Task: estimate the PBEsol+D3(BJ) result for CaMgSe₂ in P4̄m2.
Answer: energy of mixing from MgSe and CaSe in the F-43m structure 28.98 meV/atom